Co [P63/mmc], cleavage through a sheet of Mg on Co sites in the (0001) plane, 4.78 Mg per nm² or 1 per 4 primitive cells of the plane, neutral cell, cut between atomic planes 1.98 Å apart by r2SCAN on rescaled PBEsol geometries (remark: the same calculation in PBEsol missed its lab check) => change in relaxed work of separation per Mg atom (bulk-to-surface segregation energy, negative if embrittling) -1.57 eV, relative shift of the relaxed separation work from the pure-crystal value -27.1 %
α-cristobalite SiO2 (101) with silanol number α_OH = 4.9 nm⁻² (single silanols), Al atom (in C2H5Al; bonded to 2 C, and to 2 O of the surface) of the adsorbed product of the step O-AlMe2* + H → O-AlMe(CH2)* + H2 (earlier: AlMe3 monomer binds at O-H and loses Me as CH4), areal coverage of 0.61 per square nanometer by HSE06 ΔSCF on r2SCAN+rVV10 geometries (remark: its lab check passed, but had no case like this; its calibration, in a metal, may not carry over; the product may have lower forms) => Al 2p3/2 XPS binding energy referred to the vacuum level of the surface before adsorption and calibrated to a single measured peak 79.22 eV
amorphous phase of InGaZnO4 (3 K/ps quench), Zn atom (bonded to 4 O; 2.66 Å from the defect) at an O vacancy holding one H (charge +1; as H on metal; the missing O was bonded to 3 In and 1 Zn; nearest metals In at 2.1 Å, In at 2.1 Å, In at 2.5 Å, Zn at 2.7 Å and Ga at 3.1 Å) by r2SCAN meta-GGA (remark: such values missed their lab check; a learned potential made the glass) => ⁶⁷Zn quadrupolar coupling constant C_Q 21.6 MHz, asymmetry parameter of the nuclear quadrupole interaction 0.66
Si, Tc_Si center, charge +1, spin 1, about Td symmetry, nucleus: Si with 3 Si at 2.36 Å and 1 Tc at 2.42 Å, 2.42 Å from the atom with the most spin, mean of 4 alike by HSE06 hybrid DFT (remark: not fully relaxed) => spin-up minus spin-down electron count in the atom's Voronoi cell -0.027 electrons, local s-channel spin population (PAW-sphere projection) -0.007 electrons, p contribution to the site's PAW-sphere spin magnetisation -0.033 electrons, d-orbital spin population in the atom's PAW sphere 0.008 electrons
gaseous AlMe(tBu)⁺, cation of: (tert-butyl)(methyl)aluminium by ωB97M-V//ωB97X-D3(BJ) => spin degeneracy of the electronic ground state 1
4H-SiC, nearest-neighbor C_Si–C_Si pair, 4H polytype, charge +2, C1 symmetry, local vibrational mode: the 3rd highest of 4 found about its light atoms by RPBE at r2SCAN's lattice (remark: the structure may be metastable in r2SCAN; the structure changed as it relaxed; further local modes may be missing; may lie within the host's longitudinal optical band) => harmonic frequency ω 1000 cm-1
amorphous In-Ga-Zn oxide (In:Ga:Zn = 5:1:3), In atom (bonded to 5 O; to 6 O without the defect; 3.20 Å from the defect) at interstitial H (charge -1; as a hydroxyl; nearest metals Zn at 2.6 Å, In at 2.8 Å, In at 2.9 Å, In at 3.1 Å and In at 3.1 Å) by r2SCAN meta-GGA (remark: such values missed their lab check, which had only other elements; a learned potential made the glass; metals trap two of the electrons, and in HSE06 such forms are almost never as stable as charge +1; includes a lasting rearrangement of the glass) => ¹¹⁵In NQCC (C_Q) -325 MHz, asymmetry parameter of the nuclear quadrupole interaction 0.37
amorphous Si3N4 surface with 4.3 NH2 nm⁻² and 4.3 NH nm⁻², tricarbonyl(trimethylenemethane)ruthenium adsorbed on a full inhibitor layer of butylamine (bound by BuNH2 → C4H11N*; 1.7 per nm²), less one molecule per cell,, surface cell area 1.16 nm², p = 10 Pa by transition-state theory on rev-vdW-DF2//r2SCAN+rVV10 (remark: not checked against measurements; one patch of a glass that a learned potential made; the slab has a lower form; with estimated vibrations) => common logarithm of the fraction of sites occupied by the intact molecule at equilibrium at 250 °C, disregarding reactions -8.4
CHCHC(C(C)(CH))CHCHC adsorbed on Ru(10-11) by rev-vdW-DF2 => q_ads (Bader) -1.95 e, work function shift on adsorption at 1 adsorbate per 0.93 nm² -0.88 eV, harmonic ν_max of the adsorbate 3069 cm-1
Rh(CH2CHCH2)(CO)2_ad → Rh(CH2CHCH)(CO)2_ad + H_ad on RhSi(011) (MnP-type, Si-terminated, axes b < a < c) by RPBE//rev-vdW-DF2 (remark: a lower path, on which other bonds change too, may exist) => E_a from the adsorbed reactant 1.22 eV, transition-state level on the energy profile, with the gas-phase reactant as zero 0.18 eV
nitrogen substituting for oxygen in amorphous indium gallium zinc oxide (In:Ga:Zn = 2:2:1), at the oxygen site bound to gallium at 1.85 and 1.86 Å and to indium at 2.25 Å before defect formation by DD-PBE0 (remark: a learned potential made the glass; not checked against measurements, and a related check on crystals missed; a single hole may be bound too weakly; one site in one model) => effective Hubbard correlation energy U of the defect 0.65 eV
SiCl4 adsorbed on GaAs(110), with one OH on each top Ga and one H on each top As, coverage 0.74 per nm², intact by ωB97M-V//r2SCAN+rVV10 (remark: not checked against measurements; the surface is metastable, as it has a lower form; at best metastable, as a reacted form is lower in r2SCAN+rVV10) => adsorption energy (negative if bound) -0.65 eV
elementary step AlHCl* + * → AlCl* + H* on Cu(111) by RPBE//rev-vdW-DF2 => E_a from the adsorbed reactant 0.04 eV
bare TiN(100) surface, reaction [C6H5N]H* + TiCl4 → [C6H5N]TiCl3* + HCl at a full inhibitor layer of aniline (bound by aniline → C6H6N* + ½ H2; 4.5 per nm²), less one molecule per cell,, 1.78 nm² of surface per supercell by rev-vdW-DF2//r2SCAN+rVV10 (remark: not checked against measurements; a lower path may exist; the top may be a constrained point on the way into the layer) => energy of the transition state with respect to the separated reactants 0.09 eV
CuAl2 [I4/mcm], O migration by the interstitial mechanism by r2SCAN+rVV10 on rescaled r2SCAN geometries (remark: not checked against measurements) => activation energy for migration along [001] neglecting zero-point energy 1.40 eV, diffusion barrier along [001] with r2SCAN zero-point correction 1.38 eV
monoclinic (P21/c) HfO2 with Sn on 6.25% of the cation sites, clamped to the polar phase's (111) plane at 0% biaxial strain, in its own lowest orientation, one quasi-random Hf30Sn2O64 cell by r2SCAN+rVV10 (remark: the monoclinic phase is strongly distorted) => volume per cation 34.91 Å³, in-plane film stress, averaged over the two in-plane directions (tensile > 0) 2.1 GPa
Nb2Be17 [R-3m], r2SCAN structure by HSE06 hybrid DFT => ⟨v_F⟩ 6.91 ×10⁵ m/s
reaction Sc(CH3NCH2)(N(CH3)2)* → Sc(N(CH3)2)* + CH3NCH2* on Al/Sc-terminated Al3Sc(111) by harmonic transition-state theory on rev-vdW-DF2 (remark: this method missed its lab check on barriers) => log10 of the forward rate coefficient in s⁻¹ at 200 °C 1.9, log10 of the forward rate coefficient in s⁻¹ at 300 °C 3.8, log10 of the forward rate coefficient in s⁻¹ at 400 °C 5.1, log10 of the reverse rate constant in s⁻¹ at 300 °C, per site at unit coverages 5.9
InN, H_N center, q = +2, defect density 1×10²⁰ cm⁻³, without phonon-carrier scattering by HSE06 (partly with r2SCAN force constants) + T-matrix and Boltzmann transport (remark: the same calculation in r2SCAN missed its lab check on dopants that give free carriers; the defect's scattering is probably a little low; rough, as an atom is too loosely held to be harmonic) => phonon thermal conductivity normal to the c-axis at room temperature 42.5 W/mK, c-axis lattice thermal conductivity κ_L at room temperature 43.0 W/mK
clean Mo(110), Cl atom (bonded to Hf, and to Mo of the surface; one of 3 alike) of intact adsorbed HfCl4, areal coverage of 0.89 per square nanometer by RPBE ΔSCF on r2SCAN+rVV10 geometries (remark: not checked against measurements) => Cl 2p3/2 binding energy shift relative to Cl bonded to Hf in gas-phase HfCl4 (work function of the adsorbate-free surface added) -2.50 eV
β-Ga2O3 (C2/m) with Hf on 8.33% of the Ga sites (3.2×10²¹ cm⁻³), periodic array of neutral dopants, site beside 6 O, at the undoped r2SCAN lattice, no spin-orbit coupling by HSE06 on r2SCAN geometries (remark: not checked against measurements) => doped-to-undoped band velocity ratio at the Fermi surface, corrected for supercell band folding 0.99, band-unfolding weight on the Fermi surface 92 %, Hf-projected weight of the band at E_F 4.4 %, Fermi-surface band character from the original atom on the dopant site, before substitution 4.1 %
amorphous Ga-Zn-O with Ga:Zn = 1:2, O atom (neighbours Ga at 1.85 Å (which has 4 O), Zn at 2.02 Å (4 O), Zn at 2.03 Å (4 O), Zn at 2.20 Å (4 O); 2.89 Å from the defect) at an O vacancy (charge 0; the missing O was bonded to 2 Ga and 1 Zn; nearest metals Ga at 1.5 Å, Ga at 1.6 Å, Zn at 2.0 Å, Zn at 2.7 Å and Zn at 3.6 Å) by r2SCAN meta-GGA (remark: such values missed their lab check; a learned potential made the glass) => ¹⁷O quadrupolar coupling constant C_Q 3.66 MHz, asymmetry parameter of the nuclear quadrupole interaction 0.21
P substituting for W at the coincidence interface of tetragonal WSi2(110) with Si-terminated 3C-SiC(111), Γ = 1/0.71 atoms/nm², 4:9 interface supercell, twisted by 0.2°, SiC lattice strained -1.7% and -2.5% by r2SCAN meta-GGA (remark: not checked against measurements; an idealized interface, with no sites tried inside the SiC; includes a transfer of charge that parted faces wouldn't have) => free-surface segregation energy E_seg^FS (solute on the SiC fracture surface, referenced to a substitutional site in bulk WSi2, negative if bound) -6.75 eV
gas-phase reaction MoOCl4 + SiH(OSiH3)3 → MoO(Si(OSiH3)3)Cl3 + HCl, second reactant: a molecular model of a hydride; surface modeled: silica by ωB97M-V//ωB97X-D3(BJ) (remark: not checked against measurements; a species has a lower, rearranged form) => Δ_rH(298 K) 7.0 kJ mol⁻¹, Gibbs free energy of reaction at 100 °C and 1 bar 19.7 kJ mol⁻¹, Gibbs free energy of reaction at 200 °C and 1 bar 22.9 kJ mol⁻¹, Gibbs free energy of reaction at 300 °C and 1 bar 25.9 kJ mol⁻¹, Gibbs free energy of reaction at 400 °C and 1 bar 28.8 kJ mol⁻¹
aqueous [Si(C6H4O2)2(OH)2]²⁻, octahedral, singlet, ligand bound by 4 phenolic O; ligand, in any protonation state: catecholate by B3LYP-D4/C-PCM with 12 explicit outer waters => mean bond length from Si to the ligand's phenolic O 1.819 Å, mean silicon–oxygen distance for coordinated OH⁻ 1.755 Å, number of solute–outer water hydrogen bonds with the solute as donor 1, number of HOH···solute hydrogen bonds from the outer waters 8
the gas-phase reaction W((CH3)3CN)2(N(CH3)2)2 → W(CH3C(CH3)N)((CH3)3CN)(N(CH3)2)2 + CH3 by a collision-limit estimate on PBE0-D3(BJ) with Lindemann falloff (remark: not checked against measurements) => decadic logarithm of the maximum rate coefficient in s⁻¹ at 300 °C in 100 Pa of N2 -5.5
an adatom of F on free-standing monolayer 2H-WS2 by HSE06 hybrid DFT (remark: not checked against measurements) => neutral-state formation energy with gaseous F2 as the reference phase -0.18 eV
Sn substituting for In, with H added, near the a-HfO2/a-In2O3 interface, in the amorphous In2O3, 0.3 Å away from interface 1 by TASK (remark: one site in one model; shallow levels aren't counted; its depth differs with its charge) => q for E_VBM ≤ E_F ≤ E_CBM in a-In2O3 2 e
solid Al2(C8H15N2)2(Me)4 (C8H15N2 has SMILES CC(C)(C)N=C1CCC[N-]1), molecular crystal in the P21/c structure, primitive cell of 4 formula units by rev-vdW-DF2 => mean bond length ⟨d(Al–N)⟩ 1.949 Å, mean bond length ⟨d(Al–C)⟩ 1.994 Å, min. intermol. C-H dist. 2.64 Å, shortest intermolecular H···H distance 2.18 Å, shortest intermolecular C···C distance 3.57 Å
Σ61 (954)[-111] symmetric tilt grain boundary in fcc Al by r2SCAN + Landauer transport (remark: this method missed its lab check) => area-normalized resistance 0.345 fΩ m², 1 − T̄ (T̄ = mean electron transmission probability) 32.8 %, area-normalised Landauer conductance, G/A 0.9498 ×10¹⁵ S/m²
a-Al2O3 slab with 7.2 surface OH per nm², HfCl4 adsorbed on a full inhibitor layer of (dimethylamino)trimethylsilane (bound by SiMe3(NMe2) + H* → SiC3H9* + C2H7N; 2.7 per nm²), less one molecule per cell,, 1.11 nm² of surface per supercell by rev-vdW-DF2//r2SCAN+rVV10 (remark: not checked against measurements; one patch of a glass that a learned potential made; the slab has a lower form) => energy of molecular adsorption, with negative values meaning bound -1.58 eV
a bilayer of MoSSe (S-Mo-Se from the bottom) on MoSSe (Se-Mo-S from the bottom) midway between AbA BcB and AbA CaC stacking, sites lettered from the bottom, anions in capitals, doped by two symmetric gates, carriers at 300 K, atoms held fixed by rev-vdW-DF2 with spin-orbit coupling (remark: not checked against measurements) => electronic free-energy difference ΔF from the AbA BcB configuration at 3×10¹³ electrons/cm² 17.70 meV per unit cell